Calculated properties

rev-vdW-DF2//r²SCAN+rVV10 run on fluorine-modified α-MoO3(010) (3.1 O/nm² of the bare surface replaced, each by 2 F), 1.29 nm^2 surface supercell (remark: a rebuilt layer, which a real surface needn't reach; the slab may be too thin) finished: vacuum-level shift ΔE_vac from the unmodified surface, with the slab-interior potential as reference = -0.36 eV
ωB97M-V//r²SCAN+rVV10 run on HfCl4 adsorbed on fluorinated bixbyite Y2O3(111) with 3.1 bridging F per nm², intact molecule, surface coverage 0.52 nm^-2 (remark: not checked against measurements; partly dissociated, with a bond stretched by over 18%) finished: adsorption energy, defined as E(adsorbate/surface) − E(surface) − E(free adsorbate) = -3.37 eV
r²SCAN ΔSCF on r²SCAN+rVV10 geometries run on non-crystalline Al2O3 carrying 7.2 fluorine atoms per nm² of surface, Al atom (in C2H6Al; bonded to 2 C, and to 2 F of the surface) of reacted AlMe3 (split into C2H6Al (on F) and CH3 (on Al)), areal coverage of 0.90 per square nanometer (remark: not checked against measurements; one small patch, and a learned potential made the glass; the surface is metastable, as it has a lower form; other products may be lower) finished: Al 2p3/2 BE shift from Al bound to 3 C in gas-phase TMA = 1.53 eV, initial-state part of the Al 2p3/2 shift (relative to Al bonded to 3 C in gaseous AlMe3) = 2.13 eV, final-state (screening) part of the Al 2p3/2 shift (relative to Al bonded to 3 C in gaseous AlMe3) = -0.60 eV
PBEsol + Landauer transport run on O at the (21-31) twin boundary in hcp Ru, interstitial, 1.07 solute atoms per nm² (remark: the same calculation in r2SCAN missed its lab check on pure metals' clean boundaries; may not be converged) finished: Δγ_GB (specific resistance change from the clean GB) = 0.053 fΩ m², RA = 0.820 fΩ m², average electron reflection coefficient = 55.3 %, conductance per area from the Landauer formula = 0.6745 ×10¹⁵ S/m²
HSE06-D3(BJ)//r²SCAN+rVV10 run on hydroxylated monoclinic ZrO2(-111), with 4.5 bridging OH per nm², reaction HfCp(OMe)3 → Hf(C5H5)(OMe)2* + OMe* (with one of the surface's OH pulled off it and onto the Hf; HfCp(OMe)3 = (cyclopentadienyl)trimethoxohafnium), 1.33 nm² cell (remark: r2SCAN+rVV10 missed its lab check on barriers) finished: TS energy relative to separated reactants = -2.52 eV
HSE06+D3(BJ)//r²SCAN+rVV10 run on Mo_6/Si(100)-p(2×2), clean, asymmetric dimers, not reacted with the substrate (remark: the same calculation in r2SCAN+rVV10 missed its lab check; an atom lies within the surface; may include a change of the surface itself; rests on an intact structure that is metastable against reacting with the surface; the program warned about an electronic state; the flat form isn't level) finished: energy of the heaped or upright form less the flat-lying form = -0.10 eV
ωB97X-D3(BJ) run on an intermediate of the gas-phase protolysis IrF6 + HCl → IrClF5 + HF, quartet, whose only reacting bonds are the old Ir-F and the new H-F finished: distance between the Ir and F atoms whose bond is broken in the reaction = 2.09 Å, Mayer bond order of the Ir–F bond broken in the reaction = 0.37, distance between the H and Cl atoms whose bond is broken in the reaction = 1.82 Å, Mayer bond order of the H–Cl bond broken in the reaction = 0.28, Ir–Cl separation for the bond created by the reaction = 3.60 Å, MBO of the Ir–Cl bond that forms in the reaction = 0.03
LAK + Landauer transport run on Σ9 (7 7 10)/(-1 -1 14)[1-10] asymmetric tilt grain boundary in bcc Mo (remark: the same calculation in r2SCAN missed its lab check) finished: RA = 1.25 fΩ m², mean electron reflection probability for incidence from the (7 7 10) grain = 58.9 %, mean electron reflection probability for incidence from the (-1 -1 14) grain = 60.1 %, conductance per area from the Landauer formula = 0.4764 ×10¹⁵ S/m²
rev-vdW-DF2 run on the reaction CH2NH* → CH2* + NH* on Si-terminated IrSi(011) (axes b < a < c) (remark: not checked against measurements) finished: ΔE_r (each adsorbed species calculated separately) = 0.50 eV
a collision-limit estimate on CCSD(T)//PBE0-D3(BJ) run on gas-phase reaction IrCp(C2Me2)(CO) → IrCp(CO) + butyne, C2Me2: 2-butyne, butyne: 2-butyne (remark: not checked against measurements; a ground state's spin is unsure) finished: maximum possible log10 k∞ at 200 °C, k∞ in s⁻¹ = -7.4, maximum possible log10 k∞ at 300 °C, k∞ in s⁻¹ = -2.7, maximum possible log10 k∞ at 400 °C, k∞ in s⁻¹ = 0.6
HSE06 (relaxed in HSE06) run on N occupying the oxygen site in amorphous 1:2:1 In-Ga-Zn oxide, site: O, original bonds: O–Ga 1.88 Å, O–Ga 1.93 Å, O–Ga 1.98 Å (remark: a learned potential made the glass; not checked against measurements, and a related check on crystals missed; one site in one model) finished: charge-state transition level (+1/0) under the CBM = 0.66 eV, charge-state transition level (+1/0) referenced to the VBM = 2.07 eV
DFT-PBEsol run on wurtzite AlN with B on 8.33% of the cation sites, (0001) film at -2% biaxial strain, one quasi-random Al44B4N48 cell, single domain (remark: not checked against measurements) finished: piezoelectric modulus e33 = 1.08 C/m², piezoelectric modulus e31 = -0.72 C/m², piezoelectric modulus e15 = -0.45 C/m², piezoelectric stress constant e31,f of a clamped thin film = -1.01 C/m²
r²SCAN-D4//ωB97X-D3(BJ) run on gas-phase ion-pair formation e⁻ + RhMe(CO)3 → RhMe(CO)2⁻ + CO⁺ + e⁻ (remark: not checked against measurements) finished: thermochemical threshold E_th(0 K) = 13.94 eV
r²SCAN on HSE06 geometries run on alpha-quartz silicon dioxide, fluorine–boron defect pair (F_{i}–B_{Si}), charge -1, spin 1/2, about C1 symmetry, nucleus: Si with 1 F at 1.64 Å and 4 O at 1.64 to 1.85 Å, 1.66 Å from the atom with the most spin (remark: the isotropic part lacks core polarization) finished: ²⁹Si isotropic hf coupling (A_xx + A_yy + A_zz)/3 = 49.6 MHz, anisotropic HF interaction constant b for ²⁹Si (defined by A∥ = a + 2b) = -2.03 MHz
detailed balance with unit sticking on r²SCAN+rVV10//rev-vdW-DF2 run on HI adsorbed on the Al/Rh-terminated RhAl(110) surface (remark: the same calculation in rev-vdW-DF2 missed its lab check on binding energies; some starts fell apart, so it may be short-lived) finished: log10 k_des(200 °C) in s⁻¹ = 7.2, log10 k_des(300 °C) in s⁻¹ = 8.4, log10 k_des(400 °C) in s⁻¹ = 9.3
DFT-PBEsol run on the Σ9 (221)[1-10] symmetric tilt grain boundary in fluorite CoSi2 (remark: not checked against measurements; may include another fault beside the boundary; a lower structure may exist) finished: W_sep = 2.88 J m-2
optB88-vdW//rev-vdW-DF2 run on cyclo[CH(SiH3)CHCHCHCH] adsorbed on Si/Ti-terminated C54-TiSi2(131) (axes a < b < c) (remark: the same calculation in rev-vdW-DF2 missed its lab check) finished: energy of adsorption (negative = exothermic) = -2.19 eV, reaction energy to form it from the gases SiH4, CH4 and H2 = 3.78 eV
DFT-r2SCAN run on monoclinic hafnia (P2_1/c), interstitial hafnium (Hf_{i}), spin-polarized, total moment 0 μB at charge state +4 and 1 μB at charge state +3 (remark: from an extrapolated curve; such barriers missed their lab check, and real ones can be far lower) finished: classical activation energy for electron capture at charge +4, from the CC diagram = 0.62 eV
DFT-r2SCAN run on 4H-silicon carbide, iridium atom occupying a silicon lattice site (Ir_{Si}), at the h site of Si, total magnetic moment 0 μ_B for q = +1 and 1 μ_B for q = 0 finished: total mass-weighted distortion ΔQ (+1/0) = 0.58 amu^½ Å, largest atomic displacement between the +1 and 0 charge states = 0.07 Å
PBEsol ΔSCF on r²SCAN+rVV10 geometries run on clean Ir(111), surface Ir atom (bonded to 9 Ir, and to Cl and W of the adsorbate; 0.2 Å above the adsorbate-free surface's top heavy atom; one of 2 alike) beside reacted WCl6 (split into Cl5W (on Ir) and Cl (on Ir)), areal coverage of 0.98 per square nanometer (remark: its lab check passed, but had no case like this; other products may be lower) finished: E_B(Ir 4f7/2) (E_F = 0, calibrated to one experimental line) = 60.61 eV, iridium 4f7/2 core-electron binding energy shift (ΔCEBE) from the same level in the substrate = -0.19 eV
RPBE//rev-vdW-DF2 run on the reaction SiClN(CH3)2* → SiN(CH3)2* + Cl* on Si-terminated NbSi2(10-12) (remark: not checked against measurements) finished: ΔE_r (each adsorbed species calculated separately) = -0.60 eV
LAK on r²SCAN geometries run on amorphous InGaZnO4, O atom (bonded to 1 In and 2 Zn; 3.42 Å from the defect) at an O vacancy (charge 0; the missing O was bonded to 1 In, 1 Ga and 2 Zn; nearest metals Ga at 1.5 Å, Zn at 1.7 Å, In at 2.3 Å, Zn at 2.6 Å and Zn at 3.3 Å) (remark: such values missed their lab check; a learned potential made the glass) finished: nuclear quadrupole coupling constant C_Q of ¹⁷O = 5.45 MHz
ωB97M-V//ωB97X-D3(BJ) run on process TaH2F2(g) + e⁻ → TaHF2(g) + H⁺(g) + 2e⁻ (remark: not checked against measurements; a ground state's spin is unsure) finished: thermochemical threshold E_th(0 K) = 16.54 eV
rev-vdW-DF2 run on the reaction CHNH2* → NH2* + CH* on Cu(111) (remark: not checked against measurements) finished: ΔE_r (each adsorbed species calculated separately) = 0.47 eV